BaPdSc2Se6 in C2/m, monoclinic by r²SCAN+rVV10 → volume 29.2 Å3/atom
Zr6Ta3Mo2C9 in I4/mmm, tetragonal by DFT (r2SCAN) → magnetic moment per atom 0.00 μB/atom